Calculated properties

Compound	Symmetry	Theory	Result
Mg4In7Sn	P-1	r²SCAN	average Mg Bader charge 1.39 e; average In Bader charge -0.70 e; average Sn Bader charge -0.68 e
V₁₂RhSi₃	Pmmm	r²SCAN	interband part of Im ε(ω) at a photon energy of 0.5 eV 125; interband part of Im ε(ω) at a photon energy of 0.75 eV 70; interband part of Im ε(ω) at a photon energy of 1 eV 62; interband part of Im ε(ω) at a photon energy of 1.25 eV 50; interband part of Im ε(ω) at a photon energy of 1.5 eV 47; interband part of Im ε(ω) at a photon energy of 2 eV 31
Ta₅Fe₃	P6₃/mcm	r²SCAN	spin contribution to the total magnetic moment with SOC 0.07 μB per formula unit
LaFeAl	C2/m	r²SCAN	C11 92.8 GPa; C12 54.3 GPa; C13 22.0 GPa; C22 122 GPa; C23 39.8 GPa; C33 83.1 GPa
LaSc₃Ga₄	Pmma	r²SCAN	lightness in the CIE L*a*b* color space 80; CIELAB a* 0.00; b* value -1; CIELAB chroma C* 1
Zr₃Te₂	I4/mmm	r2SCAN+rVV10	unscreened Drude ħω_p 2.97 eV; minimum unscreened plasma energy over polarizations 1.16 eV; lowest volume plasmon energy E_p 17.49 eV; total solar absorptance of an opaque surface 59 %; fraction of daylight transmitted by a 10-nm-thick film 35 %; hyperbolic bandwidth 0.00 eV
ZrMoAl	Amm2	r²SCAN	C_abs/V of a small sphere in water (400–700 nm) 13 μm²/μm³; C_abs/V of a small sphere in water (700–1350 nm) 4.0 μm²/μm³
CuClF₂	P1̄	r2SCAN+rVV10	electron occupation of the 3d subshell per copper atom 9.1; normalized first moment of the occupied Cu 3d projected density of states about the VBM -2.44 eV; electron occupation of the 3p subshell per chlorine atom 4.8; normalized first moment of the occupied Cl 3p projected density of states about the VBM -2.71 eV; electron occupation of the 2p subshell per fluorine atom 5.7; normalized first moment of the occupied F 2p projected density of states about the VBM -4.73 eV